Simulation summary

alpha-quartz SiO2 [P3221], vacancy of O next to a vacancy of O, net spin 1 μB at charge +1 and 0 μB at charge 0, in a metastable form at charge 0
functional: DFT-HSE06
remark: one charge is never the lowest (negative U); such barriers missed their lab check, and real ones can be far lower
classical capture barrier from the configuration-coordinate curves (electron capture at charge +1): 0.41 eV
Marcus capture barrier (electron capture at charge +1): 0.33 eV

alpha-alumina, N_i, net magnetization 1 μB (q = 0), 0 μB (q = -1), metastable geometry for q = -1
functional: DFT-r2SCAN
remark: such barriers missed their lab check, and real ones can be far lower
classical capture barrier from the configuration-coordinate curves (electron capture at charge 0): 0.99 eV
Marcus capture barrier (electron capture at charge 0): 0.95 eV
classical capture barrier from the configuration-coordinate curves (hole capture at charge -1): 0.57 eV
Marcus capture barrier (hole capture at charge -1): 0.44 eV

hexagonal gallium nitride, Be_Ga-Va_Ga associate, spin-polarized, total moment 2 μB at charge state 0 and 3 μB at charge state -1
functional: DFT-r2SCAN
remark: the same atoms are lower as another defect; may be a broken-symmetry spin state; the spin is unsure; such barriers missed their lab check, and real ones can be far lower
classical capture barrier from the configuration-coordinate curves (electron capture at charge 0): 2.41 eV
Marcus capture barrier (electron capture at charge 0): 1.97 eV
Marcus capture barrier (hole capture at charge -1): 0.01 eV

4H-silicon carbide, Ga_Si-Va_Si associate, hexagonal–hexagonal Si site pair, spin magnetic moment per defect of 2 μB at charge -1 and 3 μB at charge -2
functional: DD-r2SCAN
remark: the same atoms are lower as another defect; the spin is unsure; may be a broken-symmetry spin state; the pair isn't bound at some charges; such barriers missed their lab check, and real ones can be far lower
classical capture barrier from the configuration-coordinate curves (electron capture at charge -1): 1.98 eV
Marcus capture barrier (electron capture at charge -1): 1.86 eV

β-silicon nitride, C_Si, spin-polarized, total moment 1 μB at charge state -1 and 0 μB at charge state -2
functional: HISS
remark: one charge is never the lowest (negative U); from an extrapolated curve; such barriers missed their lab check, and real ones can be far lower
classical capture barrier from the configuration-coordinate curves (hole capture at charge -2): 1.56 eV

wurtzite aluminum nitride [#186], Hf_Al-Va_N associate, spin-polarized, total moment 1 μB at charge state +3 and 0 μB at charge state +2
functional: DFT-HSE06
remark: the pair isn't bound at some charges; such barriers missed their lab check, and real ones can be far lower
classical capture barrier from the configuration-coordinate curves (hole capture at charge +2): 0.08 eV
Marcus capture barrier (hole capture at charge +2): 0.08 eV

diamond cubic silicon [#227], C_Si-Na_i associate, spin-polarized, total moment 0 μB at charge state +1 and 1 μB at charge state 0
functional: DFT-r2SCAN
remark: a lower electronic state was found; one charge is never the lowest (negative U); the pair isn't bound at some charges; one vibration describes it poorly; from an extrapolated curve; such barriers missed their lab check, and real ones can be far lower
classical capture barrier from the configuration-coordinate curves (electron capture at charge +1): 0.29 eV

HfZrO4 (HZO) [#7], F_O-H_i associate, on the O sublattice with 1 Hf and 2 Zr neighbours, average bond length 2.11 Å, total magnetization 1 μB for q = +1 and 0 μB for q = 0, in a metastable structure at q = +1
functional: DD-r2SCAN
remark: one charge is never the lowest (negative U); such barriers missed their lab check, and real ones can be far lower
classical capture barrier from the configuration-coordinate curves (electron capture at charge +1): 0.79 eV
Marcus capture barrier (electron capture at charge +1): 0.64 eV

zinc-blende gallium arsenide [#216], Ga_As-Va_As associate, net magnetization 0 μB (q = +1), 1 μB (q = 0), metastable geometry for q = 0
functional: DFT-HSE06
remark: from an extrapolated curve; such barriers missed their lab check, and real ones can be far lower
classical capture barrier from the configuration-coordinate curves (electron capture at charge +1): 0.01 eV